Compound & Space group & Theory & Shear modulus (Hill average) [GPa] & Young's modulus (Hill average) [GPa] \\
\hline
PtCu2NiSi4 & Pm & PET-OMat-S (machine-learned potential) & 45.73 & 123.1 \\